At the r²SCAN level, In-site Pt (PtIn) in cubic indium oxide (In site (S6), charge +2, total moment 1 μB) (remark: sensitive to a small gap between the defect's levels) shows a Pt self-force constant along the softest principal axis of 33.2 eV/Å², an intermediate principal on-site spring constant k_mid of platinum of 44.3 eV/Å² and a largest eigenvalue of the on-site force-constant matrix of Pt of 45.4 eV/Å².